Task: estimate the HSE06 result for B2 quicklime.
Answer: theoretical smallest direct gap 4.82 eV and theoretical band gap including spin-orbit coupling 4.48 eV
Experimentally, CaO (Fm-3m) has a band gap of 6.9 eV (direct, from optical data). Experimentally, CaO (NaCl type, Fm-3m) has a smallest direct gap of 6.88 eV (single crystal, 2 K, direct gap at X point).

Task: estimate the HSE06 result for Cs3NpS4 in #65.
Answer: theoretical smallest direct gap 1.48 eV

Task: estimate the GW (G0W0 from r²SCAN) result for TiGeTe4 in #36.
Answer: theoretical smallest direct gap 0.66 eV, quasi-particle pole strength at the valence band top 0.71, CBM quasiparticle weight Z 0.69, theoretical band gap including spin-orbit coupling 0.46 eV and theoretical smallest same-k valence-to-conduction gap with SOC 0.56 eV

Task: estimate the HSE06 result for CsSeS in #2.
Answer: theoretical smallest direct gap 1.79 eV and theoretical band gap including spin-orbit coupling 1.64 eV

Q: What does HSE06 give for Na2YbNb2O7 in #44?
A: The theoretical smallest direct gap is 0.69 eV.

Q: What does HSE06 give for CuP3O9 in #19?
A: The theoretical smallest direct gap is 2.47 eV.

Task: estimate the HSE06 result for NaLaScNbO6 in #12.
Answer: theoretical smallest direct gap 4.72 eV and theoretical band gap including spin-orbit coupling 4.67 eV

Task: estimate the r²SCAN+rVV10 result for Ag5GaCl8 in #82.
Answer: theoretical smallest direct gap 2.01 eV

Q: What does HSE06 give for CoW3(PO4)6 in R3?
A: The theoretical smallest direct gap is 1.28 eV.

Q: What does r²SCAN give for Ba3CuTi2O8 in #12?
A: The theoretical smallest direct gap is 1.31 eV.

Q: What does GW (G0W0 from r²SCAN) give for Bi2TeO6 in Cmce?
A: The theoretical smallest direct gap is 3.21 eV, the quasi-particle pole strength at the valence band top is 0.77, the CBM quasiparticle weight Z is 0.80, the theoretical band gap including spin-orbit coupling is 3.20 eV and the theoretical smallest same-k valence-to-conduction gap with SOC is 3.20 eV.

Task: estimate the HSE06 result for Li2AgP2O7 in #15.
Answer: theoretical smallest direct gap 2.44 eV